DFT results

DFT (r2SCAN) run on BaLaPt₂Si₆ (P4mm, no. 99) finished: G-modulus = 63 GPa, Young's modulus E = 159 GPa
r²SCAN+rVV10 run on Cs2Cd6S7 (P-421m) finished: G-modulus = 14 GPa, Young's modulus E = 37 GPa
DFT (r2SCAN) run on LiRuO2 (C2/m) finished: G-modulus = 56 GPa, Young's modulus E = 146 GPa
r²SCAN+U run on CsRb₃V₄F₁₂ (P6₃/mmc, no. 194) finished: G-modulus = 31 GPa, Young's modulus E = 80 GPa
DFT (r2SCAN) run on KLiCuTaS₄ (Ama2, no. 40) finished: G-modulus = 7 GPa, Young's modulus E = 19 GPa
r²SCAN+rVV10 run on Cu₄HfTe₄ (I4̄2m, no. 121) finished: G-modulus = 29 GPa, Young's modulus E = 76 GPa
DFT (r2SCAN) run on Hf2SbAs (P-6m2) finished: G-modulus = 58 GPa, Young's modulus E = 149 GPa
DFT (r2SCAN) run on Mn₄ZnC₂ (Pnma, no. 62) finished: G-modulus = 91 GPa, Young's modulus E = 233 GPa
DFT (r2SCAN) run on wolframite InTaO₄ (P2/c, no. 13) finished: G-modulus = 76 GPa, Young's modulus E = 202 GPa
DFT (r2SCAN) run on La2Th2TiN5 (Immm) finished: G-modulus = 86 GPa, Young's modulus E = 217 GPa
DFT (r2SCAN) run on LaCoGe2 (Cmcm) finished: G-modulus = 54 GPa, Young's modulus E = 136 GPa
DFT (r2SCAN) run on RhIr₃Si₂ (P4̄m2, no. 115) finished: G-modulus = 64 GPa, Young's modulus E = 178 GPa